First-principles data

With r²SCAN, we obtain for the (110) surface of V6IrSi in Pm-3 a surface energy per unit area of 3.1 J m-2.

With r²SCAN, we obtain for Ba$_3$GeO$_5$ (301) in I4/mcm (remark: perhaps lowered by a distortion) a surface energy per unit area of 0.9 J m-2.

With r2SCAN+rVV10, we obtain for Sc$_6$GaS$_4$ (130) in Cmcm (alternative slab cut) a surface energy per unit area of 1.3 J m-2.

Calculations on rhombohedral BS (0001) with r2SCAN+rVV10 yield a surface energy per unit area of 0.1 J m-2.

With r2SCAN+rVV10, we obtain for Cu$_2$BeSiTe$_4$ (103) in I-42m a surface energy per unit area of 0.6 J m-2.

Calculations on RbBiZnTe$_3$ (130) in Cmcm with r2SCAN+rVV10 yield a surface energy per unit area of 0.3 J m-2.

Calculations on NaNbO$_2$ (10-10) in P6$_3$/mmc with r²SCAN yield a surface energy per unit area of 1.6 J m-2.

Calculations on ordered Mg$_{0.8}$Cd$_{0.2}$Ag (105) in P4/mmm with r²SCAN yield a surface energy per unit area of 0.9 J m-2.

With r2SCAN+rVV10, we obtain for NaSbTe$_2$ (10-14) in R-3m a surface energy per unit area of 0.3 J m-2.

With r2SCAN+rVV10, we obtain for ScGa$_7$Se$_{20}$ (010) in Cm (remark: perhaps lowered by a distortion) a surface energy per unit area of 0.6 J m-2.

With r²SCAN, we obtain for NbPd$_6$Al (112) in P4/mmm a surface energy per unit area of 1.6 J m-2.

With r2SCAN+rVV10, we obtain for BaSrLuBiO$_6$ (11-1) in Pc a surface energy per unit area of 1.3 J m-2.